DFT results

HSE12s run on Zr4CuGa [#97] finished: density of states within about 0.4 eV of the Fermi level = 0.789 states/eV per atom
DFT (PBEsol) run on W2MnB2 [#127] (remark: not the ground state) finished: density of states within about 0.4 eV of the Fermi level = 0.539 states/eV per atom, spin polarisation near the Fermi level = 17.48 %, largest spin moment on one atom = 1.752 μB
r2SCAN+rVV10 run on CaCo3B2 [#191], C(i)^0, 36-atom supercell finished: density of states within about 0.4 eV of the Fermi level = 0.390 states/eV per atom
WC run on LaNiAgSi2 [#129] finished: density of states within about 0.4 eV of the Fermi level = 0.390 states/eV per atom
hybrid DFT (HSE06) run on CoAlSi [P21/m], Cu substituting for Co, 1 in 12 finished: density of states within about 0.4 eV of the Fermi level = 0.322 states/eV per atom
AM05 run on beta′-Mg9Si5, Ga(Si) (site 2 of 3), 1 out of 10 finished: density of states within about 0.4 eV of the Fermi level = 0.216 states/eV per atom
DFT (r2SCAN) run on Cr2CoB2 [#127], Va(B)^0, 40-atom supercell finished: density of states within about 0.4 eV of the Fermi level = 0.580 states/eV per atom, spin polarisation near the Fermi level = 49.38 %, net spin moment of the cell = 35.76 μB, largest spin moment on one atom = 1.651 μB
DFT (r2SCAN) run on LaCu2Zn10 [P-1], neutral O interstitial, 26-atom cell finished: density of states within about 0.4 eV of the Fermi level = 0.307 states/eV per atom
hybrid DFT (HSE06) run on Hf3Co2Ni2Si5 [#25], H(i)^0, 24-atom supercell finished: density of states within about 0.4 eV of the Fermi level = 0.304 states/eV per atom
r2SCAN+D3(BJ) run on Hf4Se5Te3 [P3m1], S substituting for Se (site 3 of 5), 1 in 15 (remark: doubtful: the average over energy may be far from the value at the Fermi level itself, and can even change the other way) finished: density of states within about 0.4 eV of the Fermi level = 0.166 states/eV per atom
BEEF-vdW run on Ni6Zn2C [#123], N(C), 1 out of 4 finished: density of states within about 0.4 eV of the Fermi level = 0.635 states/eV per atom
r2SCAN-L run on Nb2TiSiC4 [#156] finished: density of states within about 0.4 eV of the Fermi level = 0.442 states/eV per atom